Rb₂ScGaCl₆ (space group No. 225), temperature: 300 / self-consistent phonons (a learned potential corrected by PBEsol, on DFT's structure as the potential relaxed it when warm) / minimum static SCPH frequency in the superlattice at room temperature with a PBEsol-corrected potential -26 cm^-1 / lowest static phonon frequency among modes that double the unit cell at room temperature from SCPH using a potential corrected to PBEsol -26 cm^-1 / static SCPH frequency of the lowest Γ-point optical mode at room temperature with a PBEsol-corrected potential -26 cm^-1 / σ^A (300 K, SCPH, PBEsol-corrected MLIP) 0.50 / atomic volume at room temperature from SCPH with a PBEsol-corrected machine-learning potential 30.09 Å3/atom